## LaZnSi2 (P21/m), -0.75% axial strain in the [100] direction
PBEsol results
atomic volume: 19.3 A^3/atom

## Mn3Pd (Imm2)
PBEsol results
atomic volume: 11.4 A^3/atom

## hexagonal ditantalum nitride (P-31m), (0001)-plane biaxial strain: +1.5%, cell clamped out of plane
HSE06 results
electronic DOS in a window of about ±0.2 eV centered on the Fermi energy: 0.264 states/eV per atom
strain energy per atom: 12.67 meV per atom
average of the two in-plane principal stresses (tension taken as positive): 10.02 GPa

## MnFe2Pt2Pd (P4/mmm), on the lattice of MnFe2Pt2Ni
AM05 results
total magnetic moment per atom: 1.70 μB/atom

## Sr2Al2O5 (Immm)
HSE06 results
formation energy per atom: -2.80 eV/atom

## ZrTi2N3 (I4/mmm), -1.5% axial strain in the [110] direction
PET-OMAD-S (machine-learned potential) results
strain energy per atom: 3.910 meV per atom
axial stress under uniaxial loading (tensile positive): -8.426 GPa

## Ga3AlBSb5 (R3m)
PBEsol results
electronic DOS in a window of about ±0.2 eV centered on the Fermi energy: 0.039 states/eV per atom

## Y4HfZr3O14 (R-3m), (0001)-plane biaxial strain: -3%
PBEsol results
strain energy per atom: 25.10 meV per atom
average of the two in-plane principal stresses (tension taken as positive): -10.67 GPa